{"formula": "Au8Ag3 intermetallic", "case": "(100)-oriented slab, t_film ≈ 13 Å, surface ∥ parent {510}_cubic", "xc": "hybrid DFT (HSE06)", "calculated energy band gap [eV]": 0.00}
{"formula": "cobalt aluminum germanide CoAl6Ge2", "sg": "P-62m", "xc": "r2SCAN+rVV10", "mean density of states in a window of roughly ±0.2 eV centred on EF [states/eV per atom]": 0.191}
{"formula": "zirconium oxide ZrO2", "sg": "Pca21", "case": "In_Zr, 1 of 8 replaced", "xc": "WC", "remark": "doubtful: the cell may not be fully relaxed", "max. atomic spin moment ms [Bohr magnetons]": 0.162}
{"formula": "KScTl2I6", "sg": "R3", "xc": "DFT (r2SCAN)", "length of lattice vector a [Å]": 8.519, "unit-cell edge length c [Å]": 21.43}
{"formula": "Cs3MnCl5", "sg": "I4/mcm", "case": "neutral Cl interstitial, 36-atom cell, from the pure elements", "xc": "SevenNet-0 (machine-learned potential)", "defect formation energy [eV]": -0.69}
{"formula": "BaLaTe2", "sg": "R-3m", "xc": "DFT (PBEsol)", "lowest ω_opt(Γ) (< 0 if imaginary) [cm^-1]": 86.13}
{"formula": "BaSrIrBiO6", "sg": "P1", "xc": "DFT (PBEsol)", "average distance from Sr to its 12 nearest neighbors [Å]": 2.972}
{"formula": "sodium tantalum nitride NaTaN2", "sg": "I-42d", "case": "(110) slab, 7.5 Å thick film", "xc": "DFT (r2SCAN)", "EA [eV]": 2.65}
{"formula": "magnesium indium selenide MgIn2Se4", "sg": "P-42m", "case": "neutral O_i, cell size N_atoms = 28", "xc": "optB86b-vdW", "calculated largest Eg near the Fermi energy [eV]": 1.009, "calculated highest occupied to lowest unoccupied eigenvalue gap [eV]": 1.009}
{"formula": "zinc-blende BeSe", "sg": "F-43m", "xc": "DFT (r2SCAN)", "length of lattice vector a [Å]": 5.162, "D_calc [g/cm3]": 4.248, "average nearest-neighbor distance [Å]": 2.235, "average distance from Be to its 4 nearest neighbors [Å]": 2.235, "experimental value": "a = 5.13 Å (sphalerite), density = 4.315 g/cm³ (sphalerite)"}
{"formula": "6H-Ba4Ta2O9", "sg": "P63/m", "xc": "SevenNet-l3i5 (machine-learned potential)", "ΔEf [eV/atom]": -2.96}
{"formula": "Mg2AuGaSe4", "sg": "I-42m", "case": "(100) surface, 8.9 Å film", "xc": "DFT (r2SCAN)", "valence band maximum below the vacuum level [eV]": 6.13}
{"formula": "L12 NbIr3", "case": "Ag_Nb, with 12.5% silver", "xc": "DFT (r2SCAN)", "length of lattice vector a [Å]": 3.905, "average bond length at the dopant site (12 nearest neighbors) [Å]": 2.792, "lattice volume change on a per-atom basis [%]": 0.076}
{"formula": "MoRu2Ni intermetallic", "sg": "P4/mmm", "case": "Pd_Ni, 1 of 8 replaced", "xc": "GAM", "mean density of states in a window of roughly ±0.4 eV centred on EF [states/eV per atom]": 0.911}
{"formula": "C15 ZrMo2", "xc": "DFT (r2SCAN)", "length of lattice vector a [Å]": 7.596, "experimental value": "a = 7.598 Å (Laves)"}
{"formula": "barium nickel silicide BaNi2Si", "sg": "Pmmn", "case": "(100) slab, 8.0 Å thick film", "xc": "DFT (PBEsol)", "surface energy γ [J m-2]": 1.24}
{"formula": "strontium phosphide Sr2P", "sg": "R-3m", "case": "(11-20) slab, 11.1 Å thick film", "xc": "DFT (PBEsol)", "surface energy γ [J m-2]": 0.60}
{"formula": "Cd4HgSe2Te3", "sg": "Cm", "case": "As_Te (site 2 of 3), 1 of 9 replaced", "xc": "DFT (LDA)", "calculated highest occupied to lowest unoccupied eigenvalue gap [eV]": 0.000}
{"formula": "CaPtAl2 intermetallic", "sg": "R3m", "case": "(11-20) slab, 8.6 Å thick film", "xc": "DFT (r2SCAN)", "work function [eV]": 3.89}
{"formula": "scandium cobalt selenide Sc7Co2Se2", "sg": "Imm2", "case": "(010) slab, 6.9 Å thick film", "xc": "hybrid DFT (HSE06)", "work function [eV]": 3.83}
{"formula": "Na5Co2S4Br", "sg": "I4mm", "case": "neutral Na vacancy (14-fold site), 36-atom cell", "xc": "DFT (PBEsol)", "remark": "doubtful", "net spin magnetisation per cell [Bohr magnetons]": 0.005, "max. atomic spin moment ms [Bohr magnetons]": 1.795}
{"formula": "Zr2Zn3 intermetallic", "sg": "P4/mbm", "case": "neutral Zn_Zr, cell size N_atoms = 30", "xc": "vdW-DF2", "mean density of states in a window of roughly ±0.4 eV centred on EF [states/eV per atom]": 0.623}
{"formula": "TiTaSn4 intermetallic", "sg": "I4/mcm", "xc": "hybrid DFT (HSE06)", "mean density of states in a window of roughly ±0.4 eV centred on EF [states/eV per atom]": 0.430}
{"formula": "Ba2Sr8Mg", "sg": "C2/m", "case": "(110) surface, 18.2 Å film", "xc": "N12", "calculated energy band gap [eV]": 0.00}
{"formula": "Mg5Ga2 intermetallic", "sg": "C2/c", "case": "(001) slab, 11.3 Å thick film", "xc": "HSE12s", "mean density of states in a window of roughly ±0.2 eV centred on EF [states/eV per atom]": 0.349}
{"formula": "vanadium chromium selenide V3CrSe8", "sg": "R-3m", "xc": "rVV10", "mean density of states in a window of roughly ±0.4 eV centred on EF [states/eV per atom]": 0.638, "spin polarization near the Fermi level [%]": -17.67, "max. atomic spin moment ms [Bohr magnetons]": 2.264}
{"formula": "Cu7In6 intermetallic", "sg": "R-3m", "case": "Zn_In (16-fold site), 1 of 24 replaced", "xc": "r2SCAN+SOC", "remark": "doubtful: it includes the strain energy of another functional's geometry", "ΔE_sub [eV]": -0.23}
{"formula": "Hf5S8Se2", "sg": "C2/m", "xc": "PET-MAD-S 1.6+D3(BJ) (machine-learned potential)", "VRH shear modulus G [GPa]": 23.02, "Young's modulus E in the Hill approximation [GPa]": 56.60, "ν (Hill average)": 0.229}
{"formula": "strontium gold germanide Sr2Au2Ge3", "sg": "P21/m", "case": "As_Ge (9-fold site), 1 of 12 replaced", "xc": "r2SCAN+SOC", "mean density of states in a window of roughly ±0.4 eV centred on EF [states/eV per atom]": 0.263}
{"formula": "TiNb7 intermetallic", "sg": "I4/mmm", "case": "(100) slab, 9.2 Å thick film", "xc": "AM05", "work function [eV]": 4.11}
{"formula": "hafnium platinum silicide HfPtSi2", "sg": "Pmn21", "case": "(010) slab, 11.4 Å thick film", "xc": "DFT (LDA)", "calculated energy band gap [eV]": 0.00}
{"formula": "thallium selenide Tl2Se3", "sg": "C2/c", "case": "(010) slab, 9.4 Å thick film", "xc": "hybrid DFT (HSE06)", "valence band maximum below the vacuum level [eV]": 5.00}